amorphous HfO2 surface at a coverage of 6.7 OH per nm², F atom (bonded to C; one of 3 alike) of intact adsorbed CF3COOH, coverage 0.84 per nm² by HSE06 ΔSCF on r2SCAN+rVV10 geometries (remark: its lab check passed, but had no case like this; one small patch, and a learned potential made the glass; at best metastable, as a reacted form is lower; a bond of the surface opens) → F 1s binding energy (referenced to the vacuum level of the adsorbate-free surface, calibrated to one measured line) 692.60 eV
HfO2:Sr (Pca2₁, 6.25% cation-site substitution, 3.12% of O sites vacant for charge balance), (111) film at 0% biaxial strain, one quasi-random Hf30Sr2O62 cell, single domain, axis 1 the long one and 3 along the polarization as counted from fluorite by DFT-PBEsol (remark: not checked against measurements) → C11 349 GPa, C22 345 GPa, C33 351 GPa, C23 117 GPa, C13 112 GPa, C12 136 GPa
substitutional Ga on an Al site near the amorphous Al2O3/amorphous InGaZnO4 interface, 1.8 Å into the amorphous Al2O3 from interface 1, at a site bonded to 4 O, Fermi level at the VBM of amorphous InGaZnO4, against α-Ga and fcc Al by HISS (remark: one site in one model; a hybrid's energy for a metal is a doubtful reference; not checked against measurements) → formation energy (q = 0) 2.96 eV
CH3CH(CH3)NCH2 adsorbed on Al/Ni-terminated NiAl(110) by optB88-vdW//rev-vdW-DF2 (remark: the same calculation in rev-vdW-DF2 missed its lab check on binding energies) → ΔG_ads (harmonic approximation, 200 °C, 10 Pa) 0.10 eV, ΔG_ads (harmonic approximation, 300 °C, 10 Pa) 0.39 eV, ΔG_ads (harmonic approximation, 400 °C, 10 Pa) 0.67 eV
4H-SiC (P63mc), interstitial Ni, 4H polytype, charge +2, spin 1, about C3v symmetry, nucleus: Ni with 6 C at 2.08 to 2.26 Å and 6 Si at 2.15 to 2.56 Å, part of the defect and with the most spin by PBEsol on HSE06 geometries (remark: not checked against measurements) → CQ(⁶¹Ni) -1.08 MHz
Fe (Im-3m), in tension along [100], other stresses relaxed by DFT-PBEsol (remark: this method missed its lab check; functionals differ widely for this metal) → ideal tensile strength (ITS, first local maximum in true stress) 16.9 GPa, ratio of theoretical strength to Young's modulus (σth/E) 0.081
polar orthorhombic (Pca21) Hf0.5Zr0.5O2 with Ca on 3.12% of the cation sites and compensating vacancies on 1.56% of the O sites, clamped to the polar phase's (001) plane at -3% biaxial strain, in its own lowest orientation, one quasi-random Zr16Hf15CaO63 cell by HSE06 on r2SCAN+rVV10 geometries (remark: not checked against measurements) → energy of the highest filled state with respect to the polar Pca2_1 film's, with the anions as the alignment reference -0.12 eV, lowest unoccupied level relative to that of the polar Pca21 film, aligned at the anions -0.12 eV
SnBr4 adsorbed on the bare (111) facet of Cu, coverage 1.14 per nm², reacted: split into SnBr2 (on Cu) and 2 × Br (on Cu), 2 Br-Sn bonds opened by r2SCAN+rVV10 → non-local van der Waals contribution to the adsorption energy -0.96 eV
migration of the aluminum vacancy along the Σ3 (111)/[1-10] symmetrical tilt boundary in RuAl with the CsCl structure by DFT (r2SCAN) (remark: not checked against measurements; not relaxed in its magnetic state) → lowest activation energy for migration along the boundary minus that in the bulk -0.55 eV, migration barrier in the easiest direction minus the bulk's, plus the segregation energy -1.66 eV
gas-phase reaction Al(N(CH3)2)2Cp → AlH(N(CH3)2)Cp + CH3NCH2 by optB88-vdW//PBE0-D3(BJ) (remark: not checked against measurements) → reaction enthalpy at 298 K 129.9 kJ/mol
the reaction Hacac* → acac* + H* on Ru(10-15), Hacac: acetylacetone (enol), acac: acetylacetonate by r2SCAN+rVV10//rev-vdW-DF2 (remark: the same calculation in rev-vdW-DF2 missed its lab check) → Ea from the adsorbed reactant 0.71 eV, transition-state energy relative to the gas-phase reactant -2.16 eV
two-step (AB) thermal ALD of Ir on single-crystal Ir(111), A = IrH(PF3)4, B = HCHO, doses: 10 Pa for 2 s then 100 Pa for 10 s, with 5 s purges by a mean-field microkinetic model on optB88-vdW//rev-vdW-DF2 (worse than guessing on published processes) (remark: this model missed its lab check; no growth of Ir, with solid C favoured; that may be false, as this functional puts deposition too far uphill; not yet steady) → net number of Ir atoms deposited per unit area per cycle at 200 °C 0.0050 atoms/nm²
SiOCH model surface of methylated a-SiO2 (2.8 Si-CH3/nm², 1.4 OH/nm²), reaction O-H* + Ru(EtCp)(dmpd) → O-Ru(EtCp)* + Hdmpd (Ru(EtCp)(dmpd) = (2,4-dimethylpentadienyl)(ethylcyclopentadienyl)ruthenium) at a full inhibitor layer of butylphosphonic acid (bound by BuPO3H2 + OH* → PC4H10O3* + H2O; 0.7 per nm²), 1.45 nm² cell by rev-vdW-DF2//r2SCAN+rVV10 (remark: not checked against measurements; one patch of a glass that a learned potential made; the slab may have a lower form) → reaction energy with the products still adsorbed, referenced to the separated reactants 0.48 eV, E(separated products) − E(separated reactants) 1.72 eV
Mo (Im-3m), Mo vacancy by r2SCAN + transition-state theory with r2SCAN vibrations (remark: this method missed its lab check on diffusion in compounds, but not in pure metals) → log10 of the defect diffusion coefficient in cm²/s at 300 °C -13.5
In-Ga-Zn oxide (amorphous, 1:3:6 metal atomic ratio), Zn atom (bonded to 3 O and 1 H; to 4 O without the defect; 1.78 Å from the defect) at an O vacancy holding two H (charge 0; as two H on metals; the missing O was bonded to 1 In, 1 Ga and 2 Zn; nearest metals Ga at 1.8 Å, Zn at 1.8 Å, Zn at 2.5 Å, In at 2.9 Å and Zn at 3.5 Å) by LAK on r2SCAN geometries (remark: such values missed their lab check; a learned potential made the glass; includes a lasting rearrangement of the glass) → ⁶⁷Zn quadrupolar coupling constant C_Q 25.6 MHz
cubic diamond (C), defect pair of an interstitial H atom and substitutional Mg, charge +1, Cs but nearly C3v symmetry, local vibrational mode: the only one, mainly a stretch of C-H by DFT (r2SCAN) → KE(defect H)/KE(mode) 0.95, fraction of the mode's kinetic energy on a C atom 1.01 Å from the defect's H atom 0.05, angle between ⟨111⟩ and the displacement of the defect H atom 1 °
single interstitial Ba atom in a-Si3N4, charge 0, mean over cells by r2SCAN+rVV10 on r2SCAN geometries (remark: not checked against measurements; a learned potential made the glass; the guest binds to a flaw of the glass in some cells; a lower path may be missing) → ΔE‡ for 10 Å migration from the lowest-energy site 8.12 eV
clean C54-TiSi2(001) surface, reaction [CH3O]* + Hf(NMe2)4 → NMe2* + [CH3O]Hf(NMe2)3 (Hf(NMe2)4 = tetrakis(dimethylamido)hafnium) at a full inhibitor layer of trimethoxy(propyl)silane (bound by Si(nPr)(OMe)3 → SiC5H13O2* + CH3O*; 1.3 per nm²), 1.57 nm² cell by r2SCAN+rVV10 (remark: not checked against measurements; the separated products may be too high; the slab has a lower form) → E(separated products) − E(separated reactants) 0.35 eV
a single Ag adatom on bare NiSi(010), in the setting Pnma, whose b is the shortest axis, including any reaction with the surface by RPBE (remark: the same calculation in r2SCAN+rVV10 missed its lab check; it reacts with the surface, and a lower structure may well be missing; the thin slab distorts; the surface is metastable, as it has a lower form) → adsorption energy relative to the isolated gas-phase atom (positive = exothermic) 2.17 eV
α-PbO2-type TiO2 with 2 Mg for Ti and 2 O vacancies in 8 formula units, lowest arrangement found, stress-free, space group P1 by r2SCAN+rVV10 (remark: not checked against measurements; the α-PbO2-type cell is probably only metastable; the α-PbO2-type cell is partly reconstructed; the α-PbO2-type cell's phonons weren't tested) → average bond length dav of Mg 2.037 angstrom, effective CN of Mg atoms 4.9, average bond length dav of Ti 1.919 angstrom, effective CN of Ti atoms 5.2
freestanding ZrO2 membrane with (010) faces and 6 cation layers, derived from the polar oIII polymorph (Pca2_1), polar axis c, with 2 HCl taken up on each face per 27 Å² cell by one-shot HSE06 on r2SCAN+rVV10 orbitals and geometries (remark: not checked against measurements; sensitive to the arrangement of H; the k-mesh can miss a band edge) → VBM depth below the mean vacuum level of the two faces 8.71 eV, Eea averaged over the two sides 3.86 eV, calculated band gap (counting any surface states) 4.86 eV
interstitial H in amorphous InGaZnO4 (cooled at 270 K/ps), mean over samples, Fermi level at the conduction band minimum, against ½H2 by HISS (remark: a learned potential made the glass; the activation energy is too high, to judge by measurements) → sum of the lowest formation energy and the long-range migration barrier, charge +1 0.61 eV
Co on free-standing pristine 1L 1H-WSe2 under +2% biaxial strain (tensile) by rev-vdW-DF2 on r2SCAN+rVV10 geometries (remark: not checked against measurements; a trap on the path costs more to leave) → barrier to cross the sheet from its landing position 0.55 eV
RuTaTe4 (Pmn21), r2SCAN structure, axes a < b < c by r2SCAN + Boltzmann transport with a constant relaxation time (remark: this method missed its lab check on Hall coefficients for a constant mean free path; without dispersion, so weakly bound layers or chains may lie too far apart; a component's sign depends on the scattering that is assumed; so anisotropic that a polycrystal's value can lie far from the mean) → ordinary Hall coefficient for B ∥ a and ωcτ ≪ 1 at 295 K (RH < 0 for electrons) 66.8 ×10⁻¹⁰ m³/C, initial slope dρ_H/dB of the ordinary Hall resistivity for B ∥ b at 295 K (negative if electron-like) 16.9 ×10⁻¹⁰ m³/C, ordinary part of the weak-field Hall coefficient at 295 K for H//c (RH < 0 if electron-like) 0.853 ×10⁻¹⁰ m³/C, orientationally averaged weak-field ordinary Hall coefficient at 295 K 28.2 ×10⁻¹⁰ m³/C